monoclinic ZrO2 (P21/c), interstitial F next to interstitial H, charge -1, spin 1/2, about C1 symmetry, nucleus: Zr with 7 O at 2.06 to 2.28 Å, 3.34 Å from the atom with the most spin by DD-PBE0 on HSE06 geometries (remark: not checked against measurements; this charge is never the stable one) → quadrupolar coupling constant of ⁹¹Zr -21.0 MHz
HZO (Pc, no. 7), vacancy on the O sublattice next to a F atom occupying an O lattice site, polar orthorhombic phase, Hf and Zr in alternate (001) planes, charge 0, spin 1/2, on the O site with 2 Hf and 1 Zr at a mean 2.11 Å and the O site with 2 Hf and 2 Zr at a mean 2.19 Å, about C1 symmetry, nucleus: Zr with 7 O at 2.03 to 2.30 Å, 3.56 Å from the atom with the most spin by HSE06 (remark: not checked against measurements) → quadrupolar coupling constant of ⁹¹Zr 23.6 MHz, nuclear quadrupole coupling asymmetry η 0.51